DFT results

Calculations on As at the Σ11 (332) symmetric tilt grain boundary about [1-10] in bcc Mo (most stable site, solute coverage of 1 atom per 0.93 nm²) with r2SCAN yield a shortest As-Mo distance from the solute of 2.52 Å, a Bader charge of the As solute of -0.94 e and a Voronoi volume of the As solute of 15.7 Å³.